Calculated properties

compound; space group; method; shear modulus μ [GPa]; modulus of elasticity [GPa]
cubic Li₄Si₃(BF₄)₄F₁₂; No. 217; r²SCAN; 6; 16
monoclinic Ca₃La₁₂Ni₅N₁₅; No. 3; r²SCAN; 52; 137
monoclinic NaAgFe₂S₄; No. 7; r²SCAN; 13; 37
orthorhombic nickel rhodite (NiRh₂O₄); No. 74; r2SCAN+U; 51; 141
tetragonal Ba₃Ta₄TcO₁₅; No. 127; r²SCAN; 105; 264
trigonal Li₂Fe₂Ru₂O₉; No. 158; r²SCAN; 88; 224
orthorhombic BaFeN₂; No. 64; r²SCAN; 25; 68
tetragonal Sc₃FeRu₄; No. 123; r²SCAN; 71; 186
cubic Zr₄Sb₃; No. 220; r²SCAN; 59; 151
cubic Fe₂Pd₆B; No. 225; r²SCAN; 57; 155
tetragonal ErVGe; No. 129; r²SCAN; 61; 153
tetragonal Be₂GeO₄; No. 122; r²SCAN; 108; 270